Simulation summary

We ran HSE06 with spin–orbit coupling on valence-band holes in As4 Cd2 Ge1 in Pnma, #62 and found that its thermopower at 600 K for a doping level of 1e+18 cm⁻³ is 498 uV/K, its thermopower at 600 K for a doping level of 1e+19 cm⁻³ is 308 uV/K, its thermopower at 600 K for a doping level of 1e+20 cm⁻³ is 145 uV/K and its thermopower at 600 K for a doping level of 1e+21 cm⁻³ is 69 uV/K. We ran HSE on TiGe2F8 in C2/m and found that its high-frequency dielectric constant is 2.85, its optical index n is 1.69, its birefringence is 0.124, its below-bandgap Fresnel reflectance is 0.066 and its electronic part of the polarisability (α_el) is 14.3 Å³ per formula unit.